First-principles data

crystal, space group, system, theory, remark, zero-field splitting D (spin-spin part only) [MHz], size of the zero-field splitting E (spin-spin part only) [MHz]
4H-SiC, P63mc, "Hg on Si's site, 4H polytype, charge +1, spin 3/2, on the hexagonal site of Si, about C3v symmetry", PBEsol on HSE06 geometries, such values missed their lab check; not corrected for spin contamination; values under 150 MHz may be the supercell's, 105, 0.00
hexagonal BN, -, "Mg incorporated on the B sublattice, q = +1, S = 1, approximately C3v symmetry, experimental lattice", PBEsol on HSE06 geometries, such values missed their lab check; not corrected for spin contamination, 2005, 0.00
C, Fd-3m, "Be on C's site next to Be on C's site, charge 0, spin 1, about C3v symmetry", DD-PBE0 on HSE06 geometries, such values missed their lab check; not corrected for spin contamination, 1639, 0.00